DFT results

When GaMe3 adsorbed on a free monolayer of WS2 (coverage 0.72 × 10¹⁴ cm⁻², molecular state) is calculated with RPBE-D3//r2SCAN+rVV10 (remark: not checked against measurements), the adsorption energy (negative if bound) is -0.56 eV.